DFT results

According to r2SCAN+rVV10//rev-vdW-DF2, the loss of one Cl atom from adsorbed BHCl$_2$ to the Rh(100) surface, leaving BHCl* and Cl* (remark: the same calculation in rev-vdW-DF2 missed its lab check; further bonds break past the saddle) has an energy barrier for the surface reaction from the adsorbed initial state of 0.00 eV and a transition-state energy referenced to the vapor-phase reactant of -2.33 eV.